First-principles data

crystal; symmetry; system; method; electron work function [eV]
TiAuAl (11-20) surface; #194; 6.6 Å thick film; DFT (LDA); 4.9